Computed values

Bi₂CeLi₃ [P-3m1] was studied in GGA-PBEsol, where its lowest optical-branch frequency at the BZ center (negative for an imaginary mode) equals 65.61 cm^-1.